First-principles data

Formula; Symmetry; Case; Method; Remark; EA [eV]; expt.
SnGeBi4Te8; C2/m; sheet, 2 layers; r2SCAN+rVV10; -; 4.26; -
zinc-blende AlAs (110); -; d_slab = 10.1 Å; GGA-PBEsol; -; 4.67; AlAs (zincblende, F-43m): electron affinity = 3.5 eV (298 K)
GaInAsSb (11-20); P3m1; d_slab = 8.6 Å; r²SCAN; -; 3.82; -
B4N3P; R-3m; isolated sheet, 5-layer; HSE06@PBE; doubtful; 2.78; -
rock-salt MgS (001); -; d_slab = 7.8 Å; r²SCAN; -; 2.38; -
wurtzite CdSe (10-10); -; d_slab = 11.4 Å; GGA-PBE; -; 4.57; CdSe (wurtzite, P63mc): electron affinity = 4.95 eV (300 K)
NbLiS3 (11-20); R-3; d_slab = 9.2 Å; LDA; -; 5.63; -
Al3AsSb2 (11-20); P3m1; d_slab = 10.6 Å; GGA-PBE; -; 4.22; -
rutile HfO2 (001); -; d_slab = 8.1 Å; GGA-PBE; -; 2.04; HfO2 (phase not stated): electron affinity = 2.5 eV
Al8Te4SeS3; -; isolated sheet; LDA; doubtful; 4.15; -
chalcopyrite MgSiAs2 (110); -; d_slab = 4.2 Å; HSEsol; -; 4.10; -
AlInCu2O4 (010); C2/m; d_slab = 6.1 Å; GGA-PBEsol; -; 4.26; -
In6Te2Se3S; Cm; sheet, 2 layers; PBE+D3(BJ); -; 4.43; -
Sb2SeSTe; P2/m; isolated sheet, 3-layer; PBEsol+D3(BJ); -; 4.83; -
GaIn2Sc3N6 (010); C2/m; d_slab = 9.6 Å; r²SCAN; -; 3.27; -
Janus PtSSe; P3m1; isolated sheet, thickness 1 layer; MS2; doubtful; 4.78; -
hafnon (HfSiO4); -; (110) facet, d_slab = 4.6 Å; PBE0@PBE; -; 2.95; -
Al2GaAs3 (100); Imm2; d_slab = 6.1 Å; PBE+D3(BJ); -; 4.90; -
ZnMgO2 (110); P4/mmm; d_slab = 10.6 Å; PBE+D3; -; 3.31; -
SrBaPI (11-20); R3m; d_slab = 4.6 Å; GGA-PBEsol; -; 1.88; -
SbBN2 (11-20); R3m; d_slab = 8.6 Å; GGA-PBEsol; doubtful: the cells may differ in a second way, such as a distortion that only some of them made, so their differences needn't come from the stated change; 2.79; -
Al2In3P2As3 (010); Cm; d_slab = 8.3 Å; GGA-PBEsol; -; 4.07; -
ZrHfO4 (010); Pmmn; d_slab = 5.4 Å; GGA-PBE; -; 2.29; -
In4Te2SeS; -; isolated sheet; HSE06; -; 4.15; -
BAs; P63/mmc; isolated sheet, thickness 1 layer; r²SCAN; -; 4.12; -
BeSiP2; -; (11-20) film, about 11 Å thick (on the ordered crystal's own axes), with Sb for the outermost P; optB88-vdW; -; 4.85; -
NbS2I2; -; tellurium at the iodine position in a sheet, 8.33% Te doping; HSE06@PBE; -; 4.79; -
chalcopyrite AlCuTe2 (110); -; d_slab = 6.4 Å; PBE+D3(BJ); -; 4.91; -
Ge5Si; Imm2; (010) surface, 12.1 Å film, hydrogen-capped; GGA-PBE; -; 3.75; -
marcasite-type FeSe2 (010); Pnnm; d_slab = 11.6 Å; HSEsol; doubtful; 4.69; -
Ga2In3As3Sb2 (11-20); R3m; d_slab = 6.6 Å; GGA-PBE; -; 4.41; -
GaAl3PAs3; Cm; (010) surface, 10.0 Å film; WC; -; 4.58; -